crystal	symmetry	case	functional	remark	result
a-InGaZnO$_4$ (low density, 4.75 g/cc)	-	O atom (bonded to 1 Ga and 2 Zn; 3.46 Å from the defect) at an O vacancy (charge 0; the missing O was bonded to 2 In and 1 Zn; nearest metals Zn at 1.6 Å, In at 1.9 Å, In at 2.5 Å, Ga at 3.0 Å and Ga at 3.5 Å)	r2SCAN	such values missed their lab check; a learned potential made the glass	¹⁷O NMR quadrupolar coupling parameter C_Q 4.85 MHz; η (EFG) 0.55
cadmium selenide	F$\bar{4}$3m, no. 216	glide on (001) with slip vector 1/2[110], d = 1.53 Å between the atomic planes on either side of the cut	PBEsol on r2SCAN geometries	not checked against measurements	unstable stacking-fault energy, also relaxed sideways 992 mJ/m²
gaseous NiCl2(SMe2)	-	name: dichloro(dimethyl sulfide)nickel	ωB97M-V//ωB97X-D3(BJ)	spin-contaminated	weight of S-centered 3p orbitals in the vertical-ionization hole orbital 48 %; weight of Cl-centered 3p orbitals in the vertical-ionization hole orbital 31 %; weight of Ni-centered 3d orbitals in the vertical-ionization hole orbital 13 %; weight of H-centered 1s orbitals in the vertical-ionization hole orbital 5 %; rms radius of the orbital vacated by ionization without geometry relaxation 2.2 Å
bcc Ta(110) / Si-terminated fluorite CoSi2(111) junction	-	from bottom to top, interface supercell of 8:5 surface cells, strain no more than 0.8%, close-packed rows 25° off those of the crystal before	LAK + Landauer transport	the same calculation in r2SCAN missed its lab check on sharp joins of pure metals; an idealized interface	specific resistance 1.45 fΩ m²; mean electron reflectivity seen from the lower Ta 73.9 %; average reflection probability of electrons arriving from the overlying CoSi$_2$ 48.4 %; specific Landauer conductance (per unit area) 0.4228 ×10¹⁵ S/m²
a Si dangling bond (backed by two O and one Si) near the interface of SiO2 on Si(110)	-	1.4 Å into the amorphous SiO2 from interface 1, total charge 0, reaction: Si• + NH3 → Si-NH2 + H	r2SCAN+rVV10	one path at one site in one model; the released atom ends up bonded, not free; an end point may not be fully relaxed; the path dips below its end; not checked against measurements	total-energy change from initial to final state -0.49 eV
methylated amorphous SiO2 (a model of SiOCH), with 2.8 Si-CH3 and 1.4 OH per nm²	-	bis(ethylcyclopentadienyl)ruthenium adsorbed on a full inhibitor layer of (dimethylamino)dimethyl(octyl)silane (bound by SiMe2(nOct)(NMe2) + H* → SiC10H23* + C2H7N; 0.7 per nm²), 1.45 nm² cell	r2SCAN+rVV10	not checked against measurements; one patch of a glass that a learned potential made; the slab may have a lower form	energy of molecular adsorption, with negative values meaning bound -0.69 eV
bimolecular oxidative-addition reaction between PtCl₂(CO)(g) and HI(g) producing PtHCl₂I(CO)(g)	-	-	ωB97X-D3(BJ)	-	first reactant's Hirshfeld charge on platinum 0.41 e; separation between the I and H atoms of the second reactant's reacting bond 1.61 Å; Mayer bond order in reactant 2 of the I–H bond involved in the reaction 0.99; net atomic charge of I in the second reactant from Hirshfeld analysis -0.06 e
amorphous In-Ga-Zn oxide (In:Ga:Zn = 3:1:1)	-	In atom (bonded to 6 O; 3.70 Å from the defect) at an O vacancy (charge +2; the missing O was bonded to 2 In, 1 Ga and 1 Zn; nearest metals Zn at 2.1 Å, In at 2.5 Å, In at 2.5 Å, Ga at 2.7 Å and In at 3.5 Å)	HSE06 on r2SCAN geometries	such values missed their lab check, which had only other elements; a learned potential made the glass; includes a lasting rearrangement of the glass	¹¹⁵In quadrupolar coupling constant C_Q -169 MHz
reaction CHBr$_3$(g) → CBr$_3$(g) + H(g)	-	-	r2SCAN-D4//ωB97X-D3(BJ)	not checked against measurements	BDE(0 K) 3.72 eV
clean TiN(100) surface	-	reaction Ru(dmbd)(CO)3 → Ru(CO)3* + dmbd* (Ru(dmbd)(CO)3 = tricarbonyl(2,3-dimethylbutadiene)ruthenium) at a full inhibitor layer of acetic acid (bound by AcOH → C2H3O2* + ½ H2; 5.6 per nm²), supercell area of 1.78 nm²	r2SCAN+rVV10	not checked against measurements; from a constrained structure, not a true saddle; its electronic state is in doubt	activation barrier relative to the adsorbed state 4.31 eV
bare amorphous HfO2	-	reaction Hf(OCH3)2* + CH3OH(g) → Hf(OCH3)3* + H* (on O) at a top Hf atom (originally bonded to 5 O), 1.19 nm² cell	RPBE//r2SCAN+rVV10	not checked against measurements; a state may be metastable; one patch of a glass that a learned potential made	reaction energy for uptake of the ligand 0.37 eV
PhSH adsorbed on Si0.5Ge0.5(100)-(2×1), with one H on each dimer atom	-	associative (non-dissociative) adsorption at 0.82 nm⁻²	RPBE-D3//r2SCAN+rVV10	not checked against measurements; one random arrangement of the alloy	ΔE$_{ads}$ (negative means binding) -0.43 eV
hydrogen-covered germanium (001) 2×1 surface	-	reaction GeH2(g) + H* → GeH3* (insertion in a surface bond) at a surface Ge atom, surface supercell of 2.56 nm²	r2SCAN+rVV10	not checked against measurements	adsorption energy prior to reaction, negative for binding -1.07 eV; reaction energy from separated reactants to product -2.41 eV
two-atom system of uncharged C and Ir in free space	-	lowest electronic state found, relative to the separated-atom limit	scalar-relativistic CCSD(T)	not checked against measurements	interatomic potential energy U(r) at r = 0.2 Å 7284.4 eV; interatomic potential energy U(r) at r = 0.25 Å 4468.0 eV; interatomic potential energy U(r) at r = 0.3 Å 2920.9 eV; interatomic potential energy U(r) at r = 0.35 Å 1967.8 eV; interatomic potential energy U(r) at r = 0.4 Å 1360.7 eV; interatomic potential energy U(r) at r = 0.45 Å 967.6 eV
aluminum nitride	-	As-on-Al substitution (AsAl), net charge +1, electron spin 1/2, roughly Cs local symmetry	r2SCAN on HSE06 geometries	this charge is never the stable one	summed spin population Σρ(Al) 0.07 electrons; summed spin population Σρ(As) 0.21 electrons; summed spin population Σρ(N) 0.72 electrons
amorphous oxide of Ga and Zn in the atomic ratio 5:1	-	Ga atom (neighbours O at 1.83, 1.90, 2.06 and 2.10 Å; nearest metal Ga at 2.76 Å; 1.48 Å from the defect) with the most spin in its sphere at an O vacancy (charge +1; the missing O was bonded to 3 Ga; nearest metals Ga at 1.5 Å, Ga at 1.9 Å, Ga at 2.2 Å, Ga at 3.2 Å and Ga at 3.6 Å)	LAK on r2SCAN geometries	not checked against measurements; a learned potential made the glass; the isotropic part lacks core polarization; this form is never the stable one in HSE06	isotropic hyperfine parameter for ⁶⁹Ga 1504 MHz; smallest-magnitude principal value of the ⁶⁹Ga hyperfine tensor 1451 MHz; ⁶⁹Ga hyperfine principal value (intermediate in magnitude) 1455 MHz; ⁶⁹Ga hyperfine principal value (largest in magnitude) 1605 MHz